Simulation summary

unsupported (010) thin film of β-phase (C2/m) Ga2O3 with a thickness of 9 cation layers, indices in the a, b, c = 12.2, 3.0, 5.8 Å setting, adsorbate-free
functional: r2SCAN+rVV10
remark: not checked against measurements
surface stress along the cell's 5.81 Å edge (positive if tensile): -0.25 N/m
surface stress perpendicular to the cell's 5.81 Å edge (positive if tensile): 2.49 N/m
magnitude of the shear surface stress along the cell's 5.81 Å edge: 0.52 N/m